| compound | system | theory | remark | ²⁷Al Fermi contact coupling A_iso [MHz] | axial part b of the aluminum-27 hyperfine interaction (A∥ = A_iso + 2b) [MHz] |
|---|---|---|---|---|---|
| AlN | (N_i + Y_Al) complex, charge +2, spin 1/2, about C1 symmetry, nucleus: Al with 4 N at 1.82 to 1.96 Å, 2.79 Å from the atom with the most spin | r2SCAN on HSE06 geometries | the isotropic part lacks core polarization | 33.2 | 7.44 |